PBEsol predicts that ZnS in P6₃mc, #186 (-0.8% biaxial strain in the (0001) plane) has a me* of 0.17 m_0. Experimentally, unstrained ZnS (phase not stated) has an electron mass of 0.28 m_e (at Γ).
PBEsol gives Sc₄InAlN₆ in Cm, #8 (+3.6% shear strain between [100] and [010]) a calculated minimum direct band gap of 1.110 eV.